DFT results

Pt3Ag [P-6m2], neutral C interstitial, 36-atom cell, Pt-rich | HSE06 hybrid DFT (remark: doubtful: it includes the strain energy of another functional's geometry) | formation energy 1.2 eV